Simulation summary

HSE06 predicts that B_N in Ba3CrN3 [No. 176] (substituted fraction x = 1/12) has a substitution energy E_sub of 3.67 eV.